DFT results

| compound | symmetry | method | result |
|---|---|---|---|
| sodium nickel selenide Na2Ni3Se4 | Fmmm | r2SCAN shifted to the HSE06 gap | refractive index at 589 nm (along a) 3.77; refractive index at 589 nm (along b) 3.60; refractive index at 589 nm (along c) 3.82 |
| radium niobium molybdenum oxide Ra2NbMoO6 | Fm-3m | HSE06 | calculated band gap 1.38 eV |
| YPt2Zn5 intermetallic | Immm | r2SCAN | reflectance (450 nm) 61 %; reflectance (550 nm) 67 %; reflectance (633 nm) 73 %; reflectance (650 nm) 74 % |
| Cr(NH3)3Br3 | P-1 | r2SCAN+U+rVV10 | nearest neighbours (N–H) 1.02 Å; nearest neighbours (Cr–N) 2.08 Å; nearest neighbours (H–Br) 2.47 Å |